DFT results

[rev-vdW-DF2] atomic oxygen adsorbed on the Mo(110) surface at a cyclopentadienyl precoverage of 1.7 nm⁻², simulation cell of 1.75 nm² in the surface plane: shortest O–Mo bond length between adsorbate and surface = 2.04 Å